Computed values

r2SCAN+rVV10 gives an O atom (bonded to 3 Pd of the surface) of reacted O3 (split into O2 (on Pd) and O (on Pd)) on bare Pd(111) (coverage 0.95 per nm²) (remark: other products may be lower) a shortest O(adsorbate)–Pd(surface) bond length of 1.97 angstrom, a largest O(adsorbate)–Pd(surface) bond distance of 1.98 angstrom and a z coordinate relative to the highest non-hydrogen atom of the slab without adsorbate of 1.1 angstrom.